Computed values

Within r2SCAN+rVV10 with HSE06 band edges, F-43m GaAs (110) deposited on R-3m LaCuO2 (01-12), fit 2 is found to have a barrier height for holes going from GaAs to LaCuO2 of 1.21 eV and a barrier height for electrons going from LaCuO2 to GaAs of -1.30 eV. Within r2SCAN+rVV10 with HSE06 band edges, F-43m CdS (110) deposited on I4/mmm KrF2 (112) is found to have a barrier height for holes going from CdS to KrF2 of 2.65 eV and a barrier height for electrons going from KrF2 to CdS of 0.119 eV. Within r2SCAN+rVV10 with HSE06 band edges, F-43m BAs(110) on F-43m ScNiSb(110) is found to have a barrier height for holes going from BAs to ScNiSb of -0.601 eV and a barrier height for electrons going from ScNiSb to BAs of 0.793 eV. Within r2SCAN+rVV10 with HSE06 band edges, F-43m GaN(110) on P212121 GeF2(011) is found to have a barrier height for holes going from GaN to GeF2 of -0.632 eV and a barrier height for electrons going from GeF2 to GaN of -2.77 eV. Within r2SCAN+rVV10 with HSE06 band edges, Fm-3m SrF2 (111) deposited on F-43m InP (111)B, fit 2 is found to have a barrier height for holes going from SrF2 to InP of -5.24 eV and a barrier height for electrons going from InP to SrF2 of 2.44 eV. In the lab, the interface of SrF2 with InP shows a valence band offset of 6.4 eV (in size, (001) face, photoemission) and a conduction band offset of 3.46 eV (in size, (001) face, photoemission). Within r2SCAN+rVV10 with HSE06 band edges, Pnma GeSe (100) deposited on I222 Ag2BaSnSe4 (001) is found to have a barrier height for holes going from GeSe to Ag2BaSnSe4 of -0.248 eV and a barrier height for electrons going from Ag2BaSnSe4 to GeSe of 0.211 eV. Within r2SCAN+rVV10 with HSE06 band edges, P-43m Cu3TaTe4 (100) deposited on Pm-3m ScF3 (110), fit 2 is found to have a barrier height for holes going from Cu3TaTe4 to ScF3 of 6.51 eV and a barrier height for electrons going from ScF3 to Cu3TaTe4 of -0.647 eV. P21/m ZrSe3 (001) deposited on P63/mmc CuScO2 (11-20) was studied in r2SCAN+rVV10 with HSE06 band edges, where its barrier height for holes going from ZrSe3 to CuScO2 equals -0.430 eV and its barrier height for electrons going from CuScO2 to ZrSe3 equals -3.14 eV. R-3m KBiS2(10-14) on P3221 SiO2(10-10) was studied in r2SCAN+rVV10 with HSE06 band edges, where its barrier height for holes going from KBiS2 to SiO2 equals 2.25 eV and its barrier height for electrons going from SiO2 to KBiS2 equals -3.92 eV. Within r2SCAN+rVV10 with HSE06 band edges, R-3m RbHoS2 (11-20) deposited on Fd-3m Si (100), fit 3 (remark: 4f levels left out) is found to have a barrier height for holes going from RbHoS2 to Si of -2.34 eV and a barrier height for electrons going from Si to RbHoS2 of -0.302 eV. I41/a SrMoO4 (001) deposited on P-3m1 CaI2 (0001) was studied in r2SCAN+rVV10 with HSE06 band edges, where its barrier height for holes going from SrMoO4 to CaI2 equals -1.08 eV and its barrier height for electrons going from CaI2 to SrMoO4 equals -0.180 eV. Within r2SCAN+rVV10 with HSE06 band edges, P-3m1 ThCu2P2(0001) on P63/mmc MoTe2(0001) is found to have a barrier height for holes going from ThCu2P2 to MoTe2 of 0.589 eV and a barrier height for electrons going from MoTe2 to ThCu2P2 of -0.270 eV. P-3m1 SrMg2Sb2 (10-11) deposited on R-3m CuAlO2 (11-20), fit 2 was studied in r2SCAN+rVV10 with HSE06 band edges, where its barrier height for holes going from SrMg2Sb2 to CuAlO2 equals 1.54 eV and its barrier height for electrons going from CuAlO2 to SrMg2Sb2 equals -0.664 eV. P4/nmm Bi2OS2 (001) deposited on Pnma BaH2 (001), fit 2 was studied in r2SCAN+rVV10 with HSE06 band edges, where its barrier height for holes going from Bi2OS2 to BaH2 equals 0.271 eV and its barrier height for electrons going from BaH2 to Bi2OS2 equals -2.67 eV. P4/nmm NdOCl (001) deposited on Pa-3 MgSe2 (100) was studied in r2SCAN+rVV10 with HSE06 band edges (remark: 4f levels left out), where its barrier height for holes going from NdOCl to MgSe2 equals -2.07 eV and its barrier height for electrons going from MgSe2 to NdOCl equals 1.21 eV. Within r2SCAN+rVV10 with HSE06 band edges, Fd-3m Gd2Ti2O7 (100) deposited on Fd-3m ZnAl2S4 (100), fit 2 (remark: 4f levels left out) is found to have a barrier height for holes going from Gd2Ti2O7 to ZnAl2S4 of -2.25 eV and a barrier height for electrons going from ZnAl2S4 to Gd2Ti2O7 of -1.17 eV. Within r2SCAN+rVV10 with HSE06 band edges, P63/mmc BaAgP (0001) deposited on I4/mmm Sm2O2Te (101), fit 2 (remark: 4f levels left out) is found to have a barrier height for holes going from BaAgP to Sm2O2Te of 1.03 eV and a barrier height for electrons going from Sm2O2Te to BaAgP of -0.259 eV. Within r2SCAN+rVV10 with HSE06 band edges, R-3m KPrO2 (10-14) deposited on I-42d CuInS2 (110) (remark: 4f levels left out) is found to have a barrier height for holes going from KPrO2 to CuInS2 of -0.951 eV and a barrier height for electrons going from CuInS2 to KPrO2 of 2.88 eV. P-4m2 AlGaAs2 (100) [zincblende (110)] deposited on R3m BaTiO3 (11-20) was studied in r2SCAN+rVV10 with HSE06 band edges, where its barrier height for holes going from AlGaAs2 to BaTiO3 equals 3.49 eV and its barrier height for electrons going from BaTiO3 to AlGaAs2 equals 1.57 eV. Pm-3m Rb3AuO(100) on Fm-3m Rb2O(100), fit 2 was studied in r2SCAN+rVV10 with HSE06 band edges, where its barrier height for holes going from Rb3AuO to Rb2O equals 0.107 eV and its barrier height for electrons going from Rb2O to Rb3AuO equals -1.67 eV. Fm-3m CsH (100) deposited on Fd-3m Si (100), fit 2 was studied in r2SCAN+rVV10 with HSE06 band edges, where its barrier height for holes going from CsH to Si equals 0.212 eV and its barrier height for electrons going from Si to CsH equals 2.32 eV. Within r2SCAN+rVV10 with HSE06 band edges, P63mc BeO (10-10) deposited on Pnma YAlO3 (110) is found to have a barrier height for holes going from BeO to YAlO3 of 0.771 eV and a barrier height for electrons going from YAlO3 to BeO of 3.01 eV. P21/c Ca3WO6 (010) deposited on F-43m GaAs (110) was studied in r2SCAN+rVV10 with HSE06 band edges, where its barrier height for holes going from Ca3WO6 to GaAs equals -3.60 eV and its barrier height for electrons going from GaAs to Ca3WO6 equals -0.283 eV. Pca21 ZrO2(100) on P21/c TaON(100) was studied in r2SCAN+rVV10 with HSE06 band edges, where its barrier height for holes going from ZrO2 to TaON equals -1.36 eV and its barrier height for electrons going from TaON to ZrO2 equals 1.07 eV.